Calculated properties

## amorphous InGaZnO4 of low density (5.53 g/cm³), O atom (bonded to 1 Ga and 2 Zn; 3.39 Å from the defect) at an O vacancy (charge 0; the missing O was bonded to 2 In and 1 Ga; nearest metals Ga at 1.8 Å, In at 1.8 Å, In at 2.7 Å, Ga at 2.9 Å and Zn at 3.3 Å)
r2SCAN results
remark: such values missed their lab check; a learned potential made the glass
electric quadrupole coupling constant C_Q of the O-17 nucleus: 4.66 MHz
asymmetry parameter η of the electric field gradient tensor: 0.38